{"compound": "S3 Ti1 Zr1", "space_group": "R-3, rhombohedral", "system": "start: r²SCAN", "method": "G₀W₀@r²SCAN", "G0W0 electron lifetime at 2 eV [fs]": 2.3, "G0W0 electron inelastic scattering length at 2 eV [nm]": 0.3, "inelastic lifetime τ of 2 eV holes in the G0W0 approximation [fs]": 12.3, "G0W0 hole inelastic mean free path at 2 eV [nm]": 4.8, "G0W0 electron inelastic scattering length at 5 eV [nm]": 0.4}
{"compound": "Cu1 Si1 Ta1", "space_group": "I4/mmm, tetragonal", "method": "r²SCAN, with independent particles", "imaginary part of the film's refractive index at 193 nm": 2.17, "n_film(193 nm)": 1.99, "layer thickness d (OD = 3, λ = 193 nm) [nm]": 49}
{"compound": "Mg1 Te2", "space_group": "Pnnm, orthorhombic", "method": "HSEsol", "ΔEf [eV atom⁻¹]": -0.7}
{"compound": "Lu5 Mo2 O12", "space_group": "C2, monoclinic", "method": "r²SCAN+U", "largest site-resolved magnetic moment [μ_B]": 0.64, "magnetic polarization J [T]": 0.05, "energy of the lowest non-ferromagnetic order relative to the ferromagnetic state [meV per magnetic atom]": 91}
{"compound": "In7 Na1 S14 Tl6", "space_group": "R-3, rhombohedral", "method": "DFT-r2SCAN", "elastic shear modulus [GPa]": 26, "Young's modulus [GPa]": 66}
{"compound": "delafossite CuScO2", "space_group": "R-3m", "system": "temperature: 300, mass of: Cu, mass: 10.0", "method": "Boltzmann equation in r²SCAN+U, with Cu's mass set to 10", "directionally averaged κL at 300 K from the r2SCAN+U phonon BTE with one element's mass altered [W/(m·K)]": 30.16, "κL along the highest-κL direction with one element's mass modified (BTE, r²SCAN+U, 300 K) [W/(m·K)]": 35.15, "lattice thermal conductivity along the least conductive direction at 300 K (BTE, r2SCAN+U, atomic mass of one element modified) [W/(m·K)]": 27.67, "r²SCAN+U Boltzmann-transport phonon thermal conductivity anisotropy factor (maximum/minimum) at 300 K with one element's atomic mass altered": 1.27, "r2SCAN+U BTE mean phonon thermal conductivity κph at 300 K with no isotope disorder and the mass of one element substituted [W/(m·K)]": 30.24, "mean phonon Γ/ω at 300 K (r2SCAN+U BTE, atomic mass of one species altered) [%]": 1.24}
{"compound": "H4 Mg1 Ni4", "space_group": "I4/m, tetragonal", "method": "DFT-PBEsol", "elastic shear modulus [GPa]": 62, "Young's modulus [GPa]": 162}
{"compound": "Cd1 Pb1 S4 Si1", "space_group": "Fdd2, orthorhombic", "system": "temperature: 300", "method": "Boltzmann equation in PET-MAD, on a structure that the potential relaxed and DFT didn't", "average κL at 300 K (MLIP, BTE) [W/(m·K)]": 0.44, "BTE-calculated κ_latt in the direction of easiest heat flow at 300 K (ML interatomic potential) [W/(m·K)]": 0.46, "κL along the lowest-κ direction at 300 K (MLIP, BTE) [W/(m·K)]": 0.42, "ratio of κL along the most conductive direction to that along the least conductive at 300 K (Boltzmann transport, ML interatomic potential)": 1.11, "direction-averaged LTC in the isotopically pure limit at 300 K (MLP-based phonon BTE) [W/(m·K)]": 0.44, "MLIP-BTE average phonon linewidth normalized by frequency at 300 K [%]": 4.93}
{"compound": "ordered K2AgIn0.25Al0.75As2", "space_group": "P222, orthorhombic", "method": "r²SCAN+rVV10", "B0 [GPa]": 34}
{"compound": "Bi2 In1 Rh3(10-11) surface", "space_group": "P-6c2, hexagonal", "method": "r²SCAN+rVV10", "surface energy σ [J m⁻²]": 1.2}
{"compound": "As3 Cs5 Si1(0001) surface", "space_group": "P-62m, hexagonal", "method": "DFT-r2SCAN", "ionisation energy [eV]": 1.3}
{"compound": "Ba2 Li3 N4 Nb1", "space_group": "C2/c, monoclinic", "method": "DFT-HSE06", "calculated bandgap [eV]": 3.4}
{"compound": "Ga2 In1 O6 Sn1", "space_group": "Pnnm, orthorhombic", "method": "DFT-r2SCAN", "net spin moment [μB/atom]": 0.0}
{"compound": "t-LiFeO2", "space_group": "Pna21, orthorhombic", "method": "r²SCAN+U, with HSE06's ε∞", "highest zone-centre phonon wavenumber with the longitudinal-optical (LO) correction [1/cm]": 757}
{"compound": "LiZrSe2", "space_group": "P63/mmc", "method": "DFT-r2SCAN", "net spin moment [μB/atom]": 0.0}
{"compound": "Cu24 O1 Te16", "space_group": "Pmm2, orthorhombic", "method": "DFT-r2SCAN", "ΔEf [eV atom⁻¹]": 0.0}